- LiNd2O3H (Immm), (010) surface, 3.6 Å thick film: r2SCAN maximum spin magnetic moment on a single atom 2.879 Bohr magnetons
- Tl2MnBr2Cl4 (I4/mmm): HSE06 maximum spin magnetic moment on a single atom 3.279 Bohr magnetons
- post-perovskite NaZnF3 (Cmcm), neutral F monovacancy (V_F) (site 1 of 2), simulation box of 30 atoms: AM05 maximum spin magnetic moment on a single atom 0.222 Bohr magnetons
- LiVSi2O6 pyroxene, (110) surface, 12.5 Å thick film: r2SCAN+D3(BJ) maximum spin magnetic moment on a single atom 1.604 Bohr magnetons
- H2NiC2N4 (Pnnm): optB88-vdW maximum spin magnetic moment on a single atom 1.480 Bohr magnetons
- CuAlF6 (R-3): LDA+U maximum spin magnetic moment on a single atom 1.124 Bohr magnetons
- Ba6Ni5O15 (R32): r2SCAN maximum spin magnetic moment on a single atom 1.619 Bohr magnetons
- GdTe2 (P4/nmm): PBEsol+SOC maximum spin magnetic moment on a single atom 6.684 Bohr magnetons, magnitude of the largest atomic orbital magnetic moment 0.151 Bohr magnetons
- Rb3Mn2Br7 (I4/mmm), (100) surface, 7.9 Å thick film: r2SCAN (remark: not the ground state) maximum spin magnetic moment on a single atom 4.619 Bohr magnetons
- Cs2VCl4Br2 (I4/mmm): HSE06 maximum spin magnetic moment on a single atom 1.057 Bohr magnetons
- CuMnVO4 (Cmcm): PBEsol (remark: not the ground state) maximum spin magnetic moment on a single atom 3.846 Bohr magnetons
- ordered CrS1.5Se0.5 (P3m1), neutral Se monovacancy (V_Se), simulation box of 24 atoms: SCAN+rVV10 (remark: doubtful) maximum spin magnetic moment on a single atom 2.230 Bohr magnetons